* a 2-atom Mg cluster on bare GaN(10-10), lowest form found, unreacted with the surface: GGA-PBEsol (remark: the same calculation in r2SCAN+rVV10 missed its lab check) energy per metal atom referenced to the bulk phase of the metal 0.06 eV, Eb = (E_slab + n E_atom − E_cluster/slab)/n 1.65 eV
* α-Al₂O₃, Al-site Rh, charge -2, spin 1, about C3 symmetry, nucleus: O with 4 Al at 1.80 to 2.08 Å, 4.25 Å from the atom with the most spin, mean of 3 alike: PBEsol on HSE06 geometries isotropic hyperfine interaction with the oxygen-17 nucleus -2.63 MHz, anisotropic part b of the ¹⁷O hyperfine interaction (A∥ = a_iso + 2b) -0.34 MHz, site spin magnetisation (Voronoi-cell integration) 0.004 electrons
* amorphous In-Ga-Zn oxide (In:Ga:Zn = 1:3:2), O atom (bonded to 1 In, 2 Ga and 1 Zn; to 1 In and 2 Ga without the defect; 3.36 Å from the defect) at an O vacancy (charge +2; the missing O was bonded to 3 Ga; nearest metals Ga at 1.9 Å, Ga at 2.1 Å, Ga at 2.4 Å, Ga at 3.3 Å and Ga at 3.3 Å): LAK on r2SCAN geometries (remark: such values missed their lab check; a learned potential made the glass; includes a lasting rearrangement of the glass) nuclear quadrupole coupling constant C_Q of ¹⁷O 1.99 MHz
* diamond cubic Si (space group Fd-3m), S on Si's site next to Zn on Si's site, charge +1, spin 1/2, about Cs symmetry, nucleus: Si with 4 Si at 2.36 to 2.37 Å, 3.83 Å from the atom with the most spin, mean of 2 alike: HSE06 hybrid DFT (remark: probably depends on the cell's size; the isotropic part lacks core polarization) Fermi-contact hyperfine coupling a for silicon-29 -8.51 MHz, b(²⁹Si) (A∥ = a + 2b) -4.53 MHz